DFT results

crystal  method  remark  optical dielectric constant  static relative permittivity
a-SiAlBSrON (24.8 at.% Si, 6.4 at.% Al, 6 at.% B, 5.6 at.% Sr, 24 at.% O and 33.2 at.% N)  r²SCAN+rVV10  a learned potential made the glass  3.29  8.50
a-IGTO (In:Sn:Ga = 79:13:8)  r²SCAN+rVV10  a learned potential made the glass  4.46  16.3